First-principles data

At the MS2 level, Sn4C9Si3 in P3m1, trigonal shows a theoretical band gap of 0.00 eV.
According to DFT-PBEsol, niobium zirconium oxide (NbZr2O6) in I4/mmm, tetragonal has a density of 6.472 g/cm³, a mean distance to the nearest neighbour of 2.168 Å, a lattice constant a of 3.564 Å, a lattice constant c of 15.00 Å and a mean distance from the Nb site to its 8 nearest neighbours of 2.153 Å.
At the MACE-MPA-0 (machine-learned potential) level, SnGe2SiO8 in C2, monoclinic shows a volume of 16.9 Å³/atom.
According to DFT-r2SCAN, vanadium tungsten silicide (VWSi4) in C2/m, monoclinic (uniaxially strained by +3% along [010]) has a longest distance from W to its first shell of neighbours of 2.623 Å and a mean transverse strain of -0.811 %.
According to MACE-MPA-0 (machine-learned potential), ordered W0.5Mo0.5Al5 in P312, trigonal ((0001) biaxial strain, ε = +2%) has a volume of 15.6 Å³/atom.
According to DFT (LDA), HfGeSi2O8 in I-4m2, tetragonal (cell parameters taken from HfSnSi2O8) has a mean electron mass of 0.32 m_e.
According to DFT-PBEsol, tungsten chromium oxide (W2CrO9) in P4/mmm, tetragonal has an energy of formation of -1.86 eV/atom.
At the SevenNet-0 (machine-learned potential) level, Y2Hf2O7 pyrochlore shows a volume of 13.2 Å³/atom.